{"formula": "TcTa₆USr₁₆O₂₄N₈", "sg": "P1", "xc": "DFT (r2SCAN)", "magnetization M [Bohr magnetons per atom]": 0.00}
{"formula": "BeZnS₂", "sg": "Pna2₁", "xc": "DFT (r2SCAN)", "DOS effective mass of electrons m_de [m0]": 1.64, "density of states effective mass of holes m_dh [m0]": 1.56, "closest approach in energy of the next band to the lowest conduction band in the vicinity of the CBM [eV]": 0.00, "m*_e along the lightest axis [m0]": 0.36, "maximum directional electron effective mass [m0]": 1.79, "abs(E_c↑ − E_c↓) [eV]": 0.00}
{"formula": "AcCuSb2", "sg": "P4/nmm", "xc": "r²SCAN+rVV10", "ρ [g/cm³]": 8.35, "ΔE vs. competing phases [meV per atom]": -11, "cohesive energy of the solid [eV/atom]": 4.20, "DOS at E_F [per eV per atom]": 0.37}
{"formula": "Ni3(BO3)2", "sg": "Pnnm", "xc": "hybrid DFT (HSE06)", "calculated bandgap energy [eV]": 4.89}
{"formula": "CdMgTe₂", "sg": "I4̄2d", "xc": "r²SCAN+rVV10", "elastic shear modulus [GPa]": 13, "elastic modulus (E) [GPa]": 36}
{"formula": "InAuO₂", "sg": "P6₃/mmc", "xc": "DFT (r2SCAN)", "ρ [g/cm³]": 9.67, "cohesive energy of the solid [eV/atom]": 4.05}
{"formula": "Mo₂Ta₅C₅(001) surface", "sg": "I4/mmm", "case": "slab: large", "xc": "DFT (r2SCAN)", "meta-GGA (r2SCAN) adsorption energy for *H [eV]": -0.39}
{"formula": "CuRh₇Ge₈(011) surface", "sg": "Pm", "xc": "DFT (r2SCAN)", "r²SCAN adsorption energy E_ads of molecularly adsorbed H₂ [eV]": -0.12}
{"formula": "Mg₃Cu₄TeO₈", "sg": "R3̄m", "xc": "hybrid DFT (HSE06)", "calculated E_gap with SO coupling [eV]": 1.55, "ρ [g/cm³]": 5.10, "ΔE vs. competing phases [meV per atom]": 56}
{"formula": "Sn₈Ga₃₁TcSb₁₆Te₇I", "sg": "Cm", "xc": "r²SCAN+rVV10", "V/N [Å^3/atom]": 29.0}
{"formula": "Au₂PtBa₂(010) surface", "sg": "Cmcm", "xc": "DFT (r2SCAN)", "work function Φ [eV]": 1.75}
{"formula": "NiCo₃Zr₆NaSiAs₆", "sg": "P3m1", "xc": "DFT (r2SCAN)", "V/N [Å^3/atom]": 18.7}
{"formula": "Pd₂SbTe₆", "sg": "R3̄", "xc": "r²SCAN+rVV10", "magnetization M [Bohr magnetons per atom]": 0.00}
{"formula": "Rb2Co3Ga13", "sg": "Pmma", "xc": "r²SCAN+rVV10", "elastic shear modulus [GPa]": 37, "elastic modulus (E) [GPa]": 90}
{"formula": "SrYGa2As3", "sg": "P3m1", "xc": "DFT (r2SCAN)", "formation energy [eV/atom]": -1.02}
{"formula": "Sc₃CsO₅", "sg": "Pmmm", "xc": "DFT (r2SCAN)", "weighted surface energy of the Wulff shape [J/m2]": 0.42, "fraction of the Wulff shape covered by the predominant {hkl} family [%]": 69, "particle flatness (Wulff model)": 4.32, "elongation of the Wulff polyhedron": 1.54, "sphericity (Wulff construction)": 0.60, "formation energy of a 5 nm nanoparticle [eV/atom]": -3.326}
{"formula": "SbAsSeS2", "sg": "P21/c", "xc": "r²SCAN+D4", "formation energy [eV/atom]": -0.22}
{"formula": "Al₂CdMg₂BaGe₂O₁₀F₂", "sg": "C2", "case": "carriers: electrons", "xc": "HSE06 with spin-orbit coupling where it matters, over all directions", "CBM effective mass [m0]": 0.43}
{"formula": "SnMgAg₂Se₄", "sg": "I4̄2m", "xc": "HSE06 with spin-orbit coupling", "calculated bandgap energy [eV]": 0.94}
{"formula": "Mg₄CsSb₃", "sg": "P4/mmm", "xc": "r²SCAN+rVV10", "ρ [g/cm³]": 3.91, "ΔE vs. competing phases [meV per atom]": -10, "cohesive energy of the solid [eV/atom]": 2.68}
{"formula": "CsCl-type AlRu(210) surface", "xc": "DFT (r2SCAN)", "γ_surf [J/m2]": 2.69}
{"formula": "HfMnLi₂O₄", "sg": "P4₁22", "xc": "r²SCAN+U", "magnetization M [Bohr magnetons per atom]": 0.00}
{"formula": "BaGeP2", "sg": "I-42d", "xc": "HSE06+D3", "formation energy [eV/atom]": -0.72}
{"formula": "FeNiB", "sg": "Fmmm", "case": "(111) surface", "xc": "DFT (r2SCAN)", "remark": "on (111), O next to Fe and Ni, H to B and Ni", "r2SCAN H₂O(g) dissociative chemisorption barrier [eV]": 0.10, "dissociation barrier of adsorbed H₂O (r2SCAN) [eV]": 0.78, "energy of the H₂O dissociation transition state with the r2SCAN functional [eV]": 0.1}
{"formula": "PbVO3(OH)", "sg": "Pc", "xc": "the RPA on parting layers (on PBEsol's orbitals, with r²SCAN+rVV10's spacing and relaxation)", "RPA exfoliation energy [meV/Å²]": 25.1}
{"formula": "HfPo₂", "sg": "P6₃mc", "xc": "r²SCAN+D4", "magnetization M [Bohr magnetons per atom]": 0.00}
{"formula": "SiC53", "sg": "F-43m", "case": "(110) surface", "xc": "DFT (r2SCAN)", "γ_surf [J/m2]": 4.59}
{"formula": "SbO₅As(001) surface", "sg": "P4/n", "xc": "r²SCAN+rVV10", "ionisation potential from a semi-local functional [eV]": 8.51, "depth of the conduction band minimum below the vacuum level in semilocal DFT [eV]": 6.09}
{"formula": "Ge₂TeS", "sg": "P2₁/c", "xc": "hybrid DFT (HSE06)", "calculated bandgap energy [eV]": 1.13}
{"formula": "Fe₃MnGeAs₃", "sg": "Pm", "xc": "DFT (r2SCAN)", "formation energy [eV/atom]": -0.11}
{"formula": "Ti4WB2HTe", "sg": "I4/mcm", "xc": "DFT (r2SCAN)", "magnetization M [Bohr magnetons per atom]": 0.00}
{"formula": "GaKS₂", "sg": "I4̄2d", "xc": "DFT (r2SCAN)", "magnetization M [Bohr magnetons per atom]": 0.00}